Calculated properties

An O atom (bonded to 2 In and 1 Ga; 2.99 Å from the defect) at interstitial H (charge -1; as a hydroxyl; nearest metals Ga at 2.6 Å, In at 2.7 Å, In at 2.7 Å, In at 2.8 Å and Ga at 3.0 Å) in a-In-Ga-O (cation ratio In:Ga = 2:1) was studied in DFT-r2SCAN (remark: not checked against measurements; a learned potential made the glass; it may ionize in a larger cell; metals trap two of the electrons, and in HSE06 such forms are almost never as stable as charge +1; without the cell's charged background, about 0.2 eV higher per unit of positive charge; with the core hole its sign may differ), where its initial-state O 1s binding-energy shift (relative to its element's mean in the defect-free film) equals -0.09 eV and its initial-state O 1s binding-energy shift (relative to the same atom without the defect) equals -0.04 eV. The band of the O-H stretch of OH bonded to two Al (the lower in wavenumber of 2 such; 2 modes per cell) at the reacting site before the step O-H* + HfBr4 → O-HfBr3* + HBr on hydroxylated α-Al2O3(0001) with a bridging OH density of 15.3 nm⁻² (computational cell 1.4 nm² in area) was studied in DFT-PBEsol (remark: not checked against measurements; rough, from few k-points), where its infrared intensity (per cell, summed over both in-plane directions) equals 53 km/mol. Within r2SCAN molecular dynamics, the recoil ejection of O from the surface of reconstructed bare β-Ga2O3(010) (one run with a 9.368 eV kick on the outermost O, 2-fold O-Ga bonded to the surface, 50° from the outward normal at a random open azimuth, 1.37 nm² surface cell at 0 K) is found to have a kinetic energy of the O along the normal (at 7.97 fs) of 3.08 eV, a kinetic energy of the O along the normal (at 17.2 fs) of 2.18 eV, a kinetic energy of the O along the normal (at 27.83 fs) of 1.27 eV, a kinetic energy of the O along the normal (at 43.35 fs) of 0.58 eV and a kinetic energy of the O along the normal (at 66.94 fs) of 0.30 eV. thermal ALD of Mo5Si3 on Si-terminated Mo5Si3(110) from MoH2Cp2, then Si2Cl6, then H2 (doses: 10 Pa for 2 s then 100 Pa for 10 s then 100 Pa for 10 s, with 5 s purges) was studied in a mean-field microkinetic model on optB88-vdW//rev-vdW-DF2 (worse than guessing on published processes) (remark: this model missed its lab check; the model has no sink for the precursor's carbon, so any that stays limits growth; no growth of Mo5Si3; that may be false, as this functional puts deposition too far uphill), where its net Mo growth per cycle (100 °C) equals 0.00 atoms/nm² and its net Si growth per cycle (100 °C) equals 0.00 atoms/nm². Within DFT-HSE06, Pd on Zn's site in wurtzite ZnO (P63mc) (charge -1, spin 1/2, about Cs symmetry, nucleus: O with 3 Zn at 1.90 to 1.95 Å and 1 Pd at 2.11 Å, 2.11 Å from the atom with the most spin, mean of 2 alike) is found to have an isotropic ¹⁷O hyperfine coupling a of -9.40 MHz, an axial ¹⁷O hyperfine coupling b (A∥ = a + 2b) of -9.17 MHz, a quadrupole coupling eQVzz/h of ¹⁷O of 1.21 MHz, a field-gradient asymmetry η of 0.45, a net spin on the atom (in its Voronoi cell) of 0.047 electrons and a net s spin on the atom (in its PAW sphere) of 0.001 electrons. Within DFT-HSE06, a P vacancy defect (Vac_P) in gallium phosphide (GaP) (M_tot = 0 μ_B at q = +3, M_tot = 1 μ_B at q = +2) (remark: one charge is never the lowest (negative U); such energies were too low in their lab check) is found to have a vertical emission energy if radiative (electron capture at charge +3) of 1.63 eV and a vertical photoionization energy (hole release from charge +3) of 0.63 eV. Within harmonic transition-state theory on RPBE//rev-vdW-DF2, the reaction (Cp)* → cyclo[CCHCHCHCH]* + H* on Si-terminated PtSi(011) (axes b < a < c) precovered with 15.8 Si per nm² (slab area 1.58 × 10⁻¹⁴ cm² per cell) (remark: the surface itself rearranges; the layer rearranges into a lower form than its reference; an adsorbed state may be short-lived; the search may have missed a lower arrangement of the layer) is found to have a log10 of the backward rate constant in s⁻¹ (300 °C, per site at unit coverages) of 1.6. Within DFT-HSE06, a Cu interstitial defect (Cu_i) in rock-salt lead selenide is found to have a distance from the Cu atom to its nearest neighbour, Se (charge +1) of 2.52 Å. Hf migration by the interstitial mechanism in zinc-blende InP (F-43m) (path: the lowest for long-range travel, charge +2) was studied in DFT-PBEsol (remark: the same calculation in r2SCAN missed its lab check), where its migration volume (positive if pressure raises the barrier) equals -6.5 Å³, its slope of the migration barrier with tensile biaxial strain in the (001) plane (minimum over orientations) equals 24 meV/%, its slope of the migration barrier with tensile biaxial strain in the (001) plane (maximum over orientations) equals 24 meV/%, its slope of the migration barrier with tensile strain under uniaxial stress along [110] (minimum over orientations) equals -16 meV/% and its slope of the migration barrier with tensile strain under uniaxial stress along [110] (maximum over orientations) equals 40 meV/%. Within DFT-HSE06, P on C's site next to Sc on Si's site in 4H-SiC (P63mc) (in its lowest form at each charge) (remark: not checked against measurements) is found to have a change in formation energy at a hydrostatic volume change of -1.5% (charge 0) of 442 meV, a change in formation energy at a hydrostatic volume change of +1.5% (charge 0) of -432 meV, a change in formation energy at -2% biaxial strain in the (001) plane (charge 0) of 1391 meV, a change in formation energy at +2% biaxial strain in the (001) plane (charge 0) of -1323 meV, a change in formation energy at -1% strain under uniaxial stress along [100] in the most favourable orientation (charge 0) of 264 meV and a change in formation energy at +1% strain under uniaxial stress along [100] in the most favourable orientation (charge 0) of -272 meV. Within PBEsol ΔSCF on r2SCAN+rVV10 geometries, a C atom (bonded to 2 F and C, and to Ge of the surface; C-F 1.36 to 1.37 Å, C-C 1.50 Å, C-surface Ge 2.03 Å) of intact adsorbed hexafluorobutadiene on bare Ge(100), with buckled dimers (p(2×2)) (coverage 0.78 per nm²) (remark: not checked against measurements) is found to have a core-level C 1s binding-energy shift (relative to C bonded to 2 F and C in gaseous C4F6) of -2.58 eV. The reaction GaCl3(g) → GaCl2* + Cl* (dissociative adsorption; GaCl2 goes to the As atom and Cl to the In atom) at a threefold atom at the trench's edge and the dimer atom that it bears (bare In and bare As) on clean β2(2×4) reconstruction of InAs(001) (slab model with a 2.96 nm² lateral cell) was studied in transition-state theory on rev-vdW-DF2//r2SCAN+rVV10 (remark: r2SCAN+rVV10 missed its lab check on barriers; a lower path may exist), where its log10 of the rate constant of crossing the barrier in s⁻¹ (from the adsorbed state, 400 °C) equals 8.2, its log10 of the rate constant of crossing the barrier in s⁻¹ (from the adsorbed state, 550 °C) equals 9.0 and its log10 of the rate constant of crossing the barrier in s⁻¹ (from the adsorbed state, 700 °C) equals 9.6.